Calculated properties

[r2SCAN] zinc-blende GeSi, magnesium at an interstitial site (Mg_i), modeled as ordered, charge state q = +2: on-site force constant of Mg (in any direction) = 7.4 eV/Å²
[DLPNO-CCSD(T)/CBS//B3LYP-D4 plus ωB97M-V/SMD solvation] splitting of the silicon model compound SiH2(OH)-SiF3 at the Si-Si bond by HF in water, 3 added explicit waters, c(etchant) = 1 mol/L, along the associative path (remark: this method missed its lab check): Gibbs energy barrier at 25 °C (largest rise from the reactants or any minimum reached first, even off the path) = 50.2 kJ/mol, log10 of the Eyring rate per bond in s⁻¹ (25 °C, 1 mol/L of etchant) = 4.0
[PBEsol] polar o-Hf0.5Zr0.5O2 with 12.5% of the cations replaced by Ce, fully relaxed, single Hf14Zr14Ce4O64 SQS (remark: not checked against measurements): mean optical permittivity = 5.66
[r2SCAN + defect scattering theory] diplatinum silicide (Pt2Si) in I4/mmm, no. 139, oxygen displaced off-center from the platinum lattice site (remark: not checked against measurements; spin-orbit coupling would change it): residual resistivity in the dilute limit (averaged over directions) = 12.6 μΩ cm per at.%, residual resistivity in the dilute limit (along a) = 14.8 μΩ cm per at.%, residual resistivity in the dilute limit (along c) = 8.33 μΩ cm per at.%
[LAK ΔSCF on r2SCAN geometries] amorphous InGaZnO4 (cooled at 270 K/ps), Zn atom (with a share of the trapped electrons; neighbours O at 1.99, 2.12 and 2.15 Å; nearest metal Zn at 2.50 Å; 1.81 Å from the defect) at an O vacancy holding one H (charge -1; as H on metal; the missing O was bonded to 1 In, 1 Ga and 2 Zn; nearest metals Zn at 1.7 Å, Zn at 1.8 Å, Ga at 1.8 Å, In at 2.6 Å and Zn at 3.3 Å) (remark: not checked against measurements; a learned potential made the glass; it may ionize in a larger cell; metals trap two of the electrons, and in HSE06 such forms are almost never as stable as charge +1; without the cell's charged background, about 0.2 eV higher per unit of positive charge): core-level Zn 2p binding-energy shift (relative to its element's mean in the defect-free film) = -0.10 eV
[r2SCAN-D4/SMD//B3LYP-D4 with 12 explicit outer waters] the aqueous equilibrium [TeOF2(OH)3]⁻ ⇌ [TeO2F2(OH)2]²⁻ + H⁺ (remark: the same calculation in ωB97M-V/SMD missed its lab check; the method's mean absolute error on like measurements is 2.6 log units): pKa at 25 °C = 3.2
[r2SCAN+rVV10 on r2SCAN geometries] additional ruthenium atom in the amorphous Al2SiO5 matrix, EF = E_CBM − Eg/2 (remark: not checked against measurements; a learned potential made the glass; a higher charge may be more stable): most stable charge state = 1 e
[rev-vdW-DF2 + harmonic transition-state theory] H diffusion into the Mo(110) surface, the most weakly bound atom of an adsorbed layer of 14.3 H atoms/nm² (8 per cell), with the others left on the surface, from its most stable site up to 2.15 Å deep to that 2.15 to 4.3 Å deep, no tunneling (remark: not checked against measurements): log10 of the rate constant in s⁻¹ (200 °C) = 8.7, log10 of the rate constant in s⁻¹ (300 °C) = 9.5, log10 of the rate constant in s⁻¹ (400 °C) = 10.1